First-principles data

Calculations on the (100) face of YAgS2 in #10 (slab thickness = 6.5 Å) with r²SCAN yield an electron affinity of 2.78 eV.
Calculations on the (100) face of Cs2PtHgBr6 in #139 (slab thickness = 15.6 Å) with GGA-PBEsol yield an electron affinity of 4.73 eV.
Calculations on a (100) film of BiAlO3 (about 8 Å thick (on the ordered crystal's own axes), with Sc for the outermost Bi) with HSEsol yield an electron affinity of 2.93 eV.
Calculations on the (100) surface of BeCdSe2 in Pmn21 (5.8 Å film) with HSE yield an electron affinity of 3.41 eV.
With HSE, we obtain for the (100) face of HfZrN2O in #107 (slab thickness = 8.0 Å) an electron affinity of 1.88 eV.
Calculations on the (100) surface of BeTl2SiTe4 in I-42m (12.5 Å film) with MS0 yield an electron affinity of 4.90 eV.
With vdW-DF3-opt1, we obtain for the (110) face of CsBaIrH6 in #216 (slab thickness = 11.7 Å) an electron affinity of 1.66 eV.
Calculations on Vac_Te^{×} (next to 3 Pb) in a sheet of PbZnTe2 (cell size N_atoms = 36) with GGA-PBEsol (remark: doubtful) yield an electron affinity of 4.53 eV.
With HSE, we obtain for the (100) face of InGaSSe in #31 (slab thickness = 5.8 Å) an electron affinity of 4.81 eV.
With rVV10, we obtain for a two-dimensional (2D) nanosheet of AlB2N3 in #193 (1-layer) an electron affinity of 1.85 eV.
With r²SCAN, we obtain for the (100) face of CaInO2Cl in #12 (slab thickness = 5.4 Å) an electron affinity of 4.76 eV.
Calculations on As_O (1-fold site) in a sheet of ZrW2O8 (on 1 of 24 sublattice sites) with GGA-PBEsol (remark: doubtful) yield an electron affinity of 6.31 eV.
With r²SCAN, we obtain for the (11-20) face of MgCdZnSe3 in #156 (slab thickness = 6.2 Å) an electron affinity of 3.56 eV.
With HSE, we obtain for the (100) face of Cu2InAlS4 in #121 (slab thickness = 5.4 Å) an electron affinity of 3.39 eV.
Calculations on the (010) face of K2Ag2GeSe4 in #70 (slab thickness = 13.7 Å) with SG4 yield an electron affinity of 3.58 eV.
Calculations on the (010) face of CdZn4Se4Te in #44 (slab thickness = 6.2 Å) with r²SCAN yield an electron affinity of 3.68 eV.
Calculations on the (100) face of Cs2PbBrI3 in #71 (slab thickness = 8.8 Å) with GGA-PBEsol yield an electron affinity of 3.20 eV.
Calculations on the (001) face of IrAsTe in #198 (slab thickness = 15.4 Å) with r2SCAN+rVV10 yield an electron affinity of 4.62 eV.
Calculations on the (110) face of ordered PbS0.6Se0.4 in #139 (slab thickness = 6.0 Å) with r²SCAN yield an electron affinity of 2.69 eV.
With HSE, we obtain for the (11-20) face of KYO2 in #194 (slab thickness = 5.1 Å) an electron affinity of 1.00 eV.
With HSEsol, we obtain for the (100) face of Ag2InGaSe2Te2 in #5 (slab thickness = 15.6 Å) an electron affinity of 5.01 eV.
With MS-PBEl, we obtain for the (010) surface of LiSnBr3 in P21/m (6.5 Å film) an electron affinity of 3.49 eV.
With HSE, we obtain for the (110) surface of RbPS3 in Immm (10.7 Å film) an electron affinity of 2.80 eV.
With GGA-PBEsol, we obtain for the (010) face of PbTiO3 in #12 (slab thickness = 5.7 Å) an electron affinity of 2.90 eV.